According to GGA-PBE, Br3NbRb (No. 194) has a mass density of 4.35 g/cm3, a decomposition energy ΔEd (compound minus competing phases) of 170 meV atom⁻¹ and an energy of cohesion of 3.47 eV atom⁻¹. At the r²SCAN+rVV10 level, CsK2CdI5 (I4/mcm) shows a mass density of 4.23 g/cm3, a decomposition energy ΔEd (compound minus competing phases) of 6 meV atom⁻¹ and an energy of cohesion of 2.64 eV atom⁻¹.